First-principles data

* F⁻-induced Si–O bond scission in the SiO₂ model cluster Si(OH)₂F-OSi(OH)₃ in water, with 3 extra explicit water molecules and 1 M etchant, via an associative route: B3LYP-D4/C-PCM (remark: this method missed its lab check) Gibbs energy rise at 25 °C (between the two points that set ωB97M-V's barrier) 57.5 kJ/mol
* Cu self-diffusion along the Σ3 (111)[1-10] symmetric tilt grain boundary in fcc Cu: RPBE (remark: the same calculation in r2SCAN missed its lab check) formation energy of the Cu vacancy 1.01 eV, formation energy of the Cu self-interstitial 3.02 eV
* the reaction Al(CH3)2F* → Al(CH3)F* + CH3* on Al-terminated Al3Ta(110): harmonic transition-state theory on optB88-vdW//rev-vdW-DF2 (remark: the same calculation in rev-vdW-DF2 missed its lab check on barriers; the saddle has no imaginary mode on a rigid slab) log10 of the forward rate constant in s⁻¹ (200 °C) 8.3, log10 of the forward rate constant in s⁻¹ (300 °C) 9.1, log10 of the forward rate constant in s⁻¹ (400 °C) 9.8, log10 of the backward rate constant in s⁻¹ (300 °C, per site at unit coverages) 9.6, log10 of the reaction probability per collision from the gas (300 °C) 0.0
* the reaction MoO2Br2* + Si* → MoO2Br* + SiBr* on Si-terminated Mo3Si(110): rev-vdW-DF2 (remark: this method puts whole depositions too far uphill) reaction energy (each species adsorbed separately) 0.32 eV
* Si(111) surface with each topmost Si atom bonded to one H atom, etch step (*Si)3SiCl + H2O(g) → (*Si)2SiCl(OH) + *SiH (H2O breaking the Si-Si back bond), lateral cell size: 1.15 nm²: HSE06-D3(BJ)//r²SCAN+rVV10 with a CCSD(T) cluster correction (remark: r2SCAN+rVV10 missed its lab check on barriers) activation barrier (from the adsorbed state) 2.28 eV, transition-state energy (relative to the separated reactants) 2.14 eV, reverse barrier 2.00 eV
* gas-phase reaction SnH3(CF3) → SnH2 + CHF3: transition-state theory on CCSD(T)//PBE0-D3(BJ) (remark: not checked against measurements) log10 of the high-pressure rate constant in s⁻¹ (200 °C) -10.8, log10 of the high-pressure rate constant in s⁻¹ (300 °C) -6.5, log10 of the high-pressure rate constant in s⁻¹ (400 °C) -3.5
* B2 RhTi, r2SCAN-relaxed structure: HSE06 + Boltzmann transport with a constant mean free path (remark: the same calculation in r2SCAN missed its lab check; the lattice has imaginary phonons at 295 K in one or more functionals) ordinary weak-field Hall coefficient at 295 K (negative if electron-like) -0.884 ×10⁻¹⁰ m³/C
* pristine Ir(111), surface Ir atom (bonded to 9 Ir, and to C of the adsorbate; 0.1 Å above the adsorbate-free surface's top heavy atom) beside intact adsorbed pyridine, adsorbate coverage of 0.98 per nm²: RPBE ΔSCF on r²SCAN+rVV10 geometries (remark: its lab check passed, but had no case like this) core-level Ir 4f7/2 binding energy (from the Fermi level, calibrated to one measured line) 60.43 eV, core-level Ir 4f7/2 binding-energy shift (relative to the substrate's own line) -0.38 eV
* CH₄ adsorption on Si-terminated MnP-type RhSi(011), axes ordered b < a < c: rev-vdW-DF2 C-H bond length within the adsorbate 1.10 Å
* InGaZnO₄ quenched into the amorphous state at 3 K ps⁻¹, Zn atom (bonded to 4 O at 1.95 to 2.02 Å), non-defective cell, melt-quench realization 7: LAK on r²SCAN geometries (remark: such values missed their lab check; a learned potential made the glass) quadrupole coupling C_Q of ⁶⁷Zn 9.9 MHz
* gaseous TeF, name: tellurium monofluoride: B2GP-PLYP-D3(BJ)//ωB97X-D3(BJ) (remark: not checked against measurements) vertical ionization energy 9.15 eV, adiabatic ionization energy 9.11 eV, vertical electron affinity 1.95 eV, anion vertical detachment energy 2.12 eV
* amorphous In-Zn mixed oxide with a molar In-to-Zn ratio of 1:3, O atom (bonded to 1 In and 4 Zn; 3.68 Å from the defect) at interstitial H (charge +1; as a hydroxyl; nearest metals Zn at 2.2 Å, Zn at 2.3 Å, In at 2.7 Å, In at 2.8 Å and Zn at 2.9 Å): r2SCAN meta-GGA (remark: such values missed their lab check; a learned potential made the glass) quadrupole coupling C_Q of ¹⁷O -1.92 MHz, field-gradient asymmetry η 0.55
* gas-phase dissociation SnMe2 → SnMe + CH3: CCSD(T)//ωB97X-D3(BJ) (remark: not checked against measurements) bond dissociation energy at 0 K 2.36 eV
* interstitial O at the coincidence interface of RhAl(110) with O-terminated α-quartz SiO2(0001), solute coverage 1 atom per 1.25 nm², 10:6 coincidence cell, 0° rotation, SiO₂ strained 0.9% and -1.1%: GGA-PBEsol (remark: the same calculation in r2SCAN missed its lab check; an idealized interface, with no sites tried inside the SiO2; the partner has distorted; the conductor would break within itself first; the fracture surfaces are metastable; the bare oxygen-rich face may have a lower form) Rice-Wang change in the work of separation per solute atom (negative if embrittling) (solute on the RhAl fracture surface) -0.92 eV
* Si(CH₃)₂(NH₂)–NHSiH₃ + H2O (aqueous Si–N cleavage assisted by H₃PO₄, SiCN cluster model), with 3 extra explicit water molecules and 1 M etchant, via an associative route: ωB97M-V/SMD//B3LYP-D4 (remark: this method missed its lab check) Gibbs energy of the product complex relative to the separated reactants (25 °C) -36.9 kJ/mol
* gas-phase dissociative ionization e⁻ + ZnEt2(OH2) → ZnEt(OH2) + C2H5⁺ + 2 e⁻: r²SCAN-D4//ωB97X-D3(BJ) (remark: not checked against measurements) thermochemical threshold energy at 0 K 10.94 eV
* amorphous Al2O3 with 7.2 OH per nm², trimethylaluminium adsorbed on a full inhibitor layer of aniline (bound by aniline + OH* → C6H6N* + H2O; 4.5 per nm²), 1.11 nm² cell, gas at 10 Pa: transition-state theory on ωB97M-V//r²SCAN+rVV10 (remark: not checked against measurements; one patch of a glass that a learned potential made; the slab has a lower form; with estimated vibrations) log10 of the equilibrium fractional coverage by the intact molecule, ignoring reactions (250 °C) -12.0
* reaction SiH* → H* + Si* on Mo/Si-terminated tetragonal MoSi2(110): RPBE//rev-vdW-DF2 activation barrier from the adsorbed reactant 0.26 eV
* amorphous In-Ga-Zn oxide (In:Ga:Zn = 4:2:3), In atom (bonded to 5 O; 3.97 Å from the defect) at an O vacancy holding one H (charge -1; as H on metal; the missing O was bonded to 3 In; nearest metals In at 1.7 Å, In at 2.1 Å, In at 2.3 Å, Ga at 3.0 Å and Zn at 3.1 Å): r2SCAN meta-GGA (remark: such values missed their lab check, which had only other elements; a learned potential made the glass; it may ionize in a larger cell; metals trap two of the electrons, and in HSE06 such forms are almost never as stable as charge +1) quadrupole coupling C_Q of ¹¹⁵In -262 MHz, field-gradient asymmetry η 0.69
* aqueous [Sn(C₂H₄NO₂)(OH)₃(H₂O)] complex, distorted octahedral, singlet, ligand bound by 1 amine N and 1 carboxyl O; ligand, in any protonation state: glycinate: B3LYP-D4/C-PCM with no outer waters bond length from Sn to the ligand's carboxyl O 2.133 Å, bond length from Sn to the ligand's amine N 2.237 Å, shortest bond length from Sn to hydroxide 2.016 Å, longest bond length from Sn to hydroxide 2.024 Å, bond length from Sn to water 2.323 Å
* amorphous In-Zn mixed oxide with a molar In-to-Zn ratio of 1:5, Zn atom (bonded to 5 O; 2.34 Å from the defect) at interstitial H (charge -1; as a hydroxyl; nearest metals Zn at 2.3 Å, Zn at 2.3 Å, In at 2.5 Å, Zn at 2.6 Å and Zn at 2.6 Å): LAK on r²SCAN geometries (remark: such values missed their lab check; a learned potential made the glass; it may ionize in a larger cell; metals trap two of the electrons, and in HSE06 such forms are almost never as stable as charge +1; includes a lasting rearrangement of the glass) quadrupole coupling C_Q of ⁶⁷Zn 15.8 MHz
* O vacancy near where Al₂O₃ meets the (0001) face of 4H-SiC, a-Al₂O₃/4H-SiC(0001) Si-face, interface 1, 5.9 Å into the a-Al₂O₃, site bonded to 3 Al: HISS (remark: one site in one model; includes a wider rearrangement of the stack; not converged with the cell's size; a lower structure may be missing; the same calculation in HSE06 missed its lab check) transition level above valence band of 4H-SiC (+2/0) 2.05 eV
* additional H adatom on Mo(110) already carrying 4.6 H atoms/nm², periodic surface cell of 1.75 square nanometres: r²SCAN+rVV10//rev-vdW-DF2 (remark: the same calculation in rev-vdW-DF2 missed its lab check on clean surfaces) formation energy (against H2(g)) -0.86 eV
* a-In–Ga–Zn–O with cation ratio In:Ga:Zn = 3:1:2, O atom (bonded to 2 In and 2 Zn at 1.92 to 2.18 Å), non-defective cell, melt-quench realization 5: r2SCAN meta-GGA (remark: such values missed their lab check; a learned potential made the glass) quadrupole coupling C_Q of ¹⁷O -0.66 MHz, field-gradient asymmetry η 0.83
* gas-phase reaction AlEt3 + H2O → AlEt2(OH) + C2H6: CCSD(T)//PBE0-D3(BJ) (remark: not checked against measurements; the reactants first form a complex; the barrier from the reactants' complex may be much higher) activation enthalpy at 298 K (one step, from separated reactants) -12.8 kJ/mol
* α-quartz SiO2(0001) with 9.7 geminal silanols per nm², N atom (in C12H33N4Zr; bonded to 2 C and Zr; one of 3 alike) of reacted Zr(NEtMe)4 (turned into C12H33N4Zr (with H from the slab, on O)), coverage 0.70 per nm²: HSE06 ΔSCF on r²SCAN+rVV10 geometries (remark: its lab check passed, but had no case like this; other products may be lower) core-level N 1s binding energy (from the vacuum level of the adsorbate-free surface, calibrated to one measured line) 402.67 eV
* gaseous AlCl2(NMe2), name: dichloro(dimethylamido)aluminium: ωB97X-D3(BJ) zero-point energy 2.360 eV
* the gas-phase reaction Al(CH3CH(CH3)O)(CH3)2 → Al(CH3)3 + CH3CHO: transition-state theory on ωB97M(2)//PBE0-D3(BJ) with Lindemann falloff (remark: the same calculation in ωB97M-V missed its lab check on main-group rates; the saddle lies below the separated products) log10 of the rate constant in s⁻¹ (300 °C, in 100 Pa of N2) -2.4
* reaction Ru(acac)3* → Ru(CH3C(O)CHC(CH2)O)(acac)2* + H* on Ru(0001) precovered with 7.5 H per nm², 1.59 nm² cell, acac: acetylacetonate: RPBE//rev-vdW-DF2 (remark: any barrier to entering the layer is left out) energy of the transition state relative to the gas-phase reactant 1.81 eV
* substitutional CN on the S site in a freestanding 2H-MoS₂ monolayer: r²SCAN+rVV10 + SOC (remark: such values missed their lab check) transition level above valence band (+1/0) 0.60 eV, transition level below conduction band (+1/0) 1.13 eV, transition level relative to the vacuum level (+1/0) -5.53 eV, transition level above valence band (0/-1) 1.55 eV, transition level below conduction band (0/-1) 0.18 eV, transition level relative to the vacuum level (0/-1) -4.58 eV
* Ca-substituted perovskite SrTiO₃ (4 Ca on Sr sites per 8 formula units), one quasi-random cell, (001) film clamped to the lattice of SrRuO3, space group Pm, pseudocubic axes a ≤ b: r²SCAN+rVV10 (remark: not checked against measurements; the perovskite cell's tilts and polarity may come from its cation order; for one orientation of the dopants; omits the quantum motion that keeps real SrTiO3 non-polar; includes local shifts around the defects) mean polar displacement of Ti along a 0.155 Å, mean polar displacement of Ti along b 0.067 Å, mean polar displacement of Ti along c 0.000 Å
* tetragonal RuLaGe₃ [I4mm, #107], r2SCAN-relaxed structure: r2SCAN meta-GGA mean Fermi velocity 5.91 ×10⁵ m/s